First-principles data

Compound & Space group & Functional & Result \\
\hline
AcNaCs$_2$I$_6$ & R$\bar{3}$, No. 148 & r²SCAN+rVV10 & calculated band gap 4.28 eV \\
Al$_6$PtMo & Pmn2$_1$, No. 31 & r²SCAN & formation energy -0.33 eV/atom \\
Cd$_3$Tl$_2$Te$_4$ & Ibam, No. 72 & GGA-PBE & magnetic moment 0.00 μB/atom \\
HfNiF$_6$ & R$\bar{3}$, No. 148 & r²SCAN+U & density 5.16 g/cm³; energy above competing phases 13 meV/atom \\
PtLaSb & P6$_3$mc, No. 186 & r²SCAN+rVV10 & density 9.71 g/cm³; cohesive energy 5.67 eV/atom; states at Fermi level 0.075 per eV per atom \\
Ba2CdAs2 & I4/mmm & r²SCAN & formation energy -1.04 eV/atom \\
AuK$_2$As & Cmcm, No. 63 & r²SCAN+rVV10 & calculated least direct gap 1.22 eV \\
ZnYSi & I4$_1$md, No. 109 & r²SCAN & bulk modulus 94 GPa \\
PaCsSe$_3$ & Pm$\bar{3}$m, No. 221 & r²SCAN & electronic permittivity by r2SCAN 8.94 \\
chalcopyrite lithium indium selenide & - & HSE & formation energy -1.01 eV/atom \\
Fe$_6$Ba$_2$O$_{11}$ & C2/m, No. 12 & r²SCAN+U & largest atomic moment 4.00 μB; magnetisation 0.00 T; lead of parallel spins over the best other order -173 meV per magnetic atom \\
CrTlCl$_3$ & C2/c, No. 15 & r²SCANh & band gap by r2SCANh 1.13 eV; excess of the least direct gap over the band gap by r2SCANh 0.08 eV \\